Within transition-state theory on ωB97M-V//r2SCAN+rVV10, the reaction [C4H10O3Si]H* + Ru(EtCp)2 → [C4H10O3Si]Ru(EtCp)* + EtCpH (Ru(EtCp)2 = bis(ethylcyclopentadienyl)ruthenium) at a full inhibitor layer of butyltrihydroxysilane (bound by Si(nBu)(OH)3 → SiC4H11O3* + H*; 2.8 per nm²), less one molecule per cell, on methylated amorphous SiO2 (a model of SiOCH), with 2.8 Si-CH3 and 1.4 OH per nm² (1.45 nm² cell, gas at 10 Pa) (remark: not checked against measurements; an unconfirmed saddle; one patch of a glass that a learned potential made; the slab may have a lower form; with estimated vibrations) is found to have a Arrhenius activation energy of the reaction from the adsorbed state (250 °C) of 1.94 eV, a log10 of the rate constant of the reaction from the adsorbed state in s⁻¹ (250 °C) of -5.8, a log10 of the reverse rate constant in s⁻¹ (250 °C) of 9.0 and a log10 of the reaction probability per collision (250 °C) of -15.8.

Within transition-state theory on optB88-vdW//r2SCAN+rVV10, the reaction aniline → C6H6N* + H* (by C-H scission, on the surface's metal atoms) on Ru(0001) + (2×2)-O_hcp at θ = 1/4 (1.01 nm² cell, gas at 10 Pa) (remark: r2SCAN+rVV10 missed its lab check on sticking probabilities) is found to have a Arrhenius activation energy of the reaction from the adsorbed state (250 °C) of 1.07 eV, a log10 of the rate constant of the reaction from the adsorbed state in s⁻¹ (250 °C) of 2.3, a log10 of the reverse rate constant in s⁻¹ (250 °C) of 7.7 and a log10 of the reaction probability per collision (250 °C) of -0.9.

The reaction Hf(MeCp)2Me(OMe) → Hf(MeCp)2(OMe)* + Me* (Hf(MeCp)2Me(OMe) = methoxo(methyl)bis(methylcyclopentadienyl)hafnium) at a full inhibitor layer of acetylacetone (enol) (bound by Hacac → C5H7O2* + ½ H2; 2.7 per nm²), less one molecule per cell, on clean (111) facet of Cu (1.48 nm² cell, gas at 10 Pa) was studied in transition-state theory on optB88-vdW//r2SCAN+rVV10 (remark: not checked against measurements; a lower path may exist; from a constrained structure, not a true saddle; the inhibitors move aside, over an unknown barrier; with estimated vibrations), where its Arrhenius activation energy of the reaction from the adsorbed state (250 °C) equals 1.54 eV, its log10 of the rate constant of the reaction from the adsorbed state in s⁻¹ (250 °C) equals -3.2, its log10 of the reverse rate constant in s⁻¹ (250 °C) equals 4.6 and its log10 of the forward rate per site in s⁻¹, ignoring the reverse reaction (250 °C) equals -6.1.

Within transition-state theory on ωB97M-V//r2SCAN+rVV10, the reaction N-H* + HfCl4 → N-HfCl3* + HCl at a full inhibitor layer of benzenethiol (bound by PhSH + NH2* → C6H5S* + NH3; 3.4 per nm²) on a-Si3N4 surface bearing 4.3 NH2 groups and 4.3 NH groups per nm² (1.16 nm² cell, gas at 10 Pa) (remark: not checked against measurements; its edge-sharing tetrahedra may be unusually reactive; one patch of a glass that a learned potential made; the slab has a lower form; with estimated vibrations) is found to have a Arrhenius activation energy of the reaction from the adsorbed state (250 °C) of 1.72 eV, a log10 of the rate constant of the reaction from the adsorbed state in s⁻¹ (250 °C) of -5.8, a log10 of the reverse rate constant in s⁻¹ (250 °C) of 11.6 and a log10 of the reaction probability per collision (250 °C) of -18.1.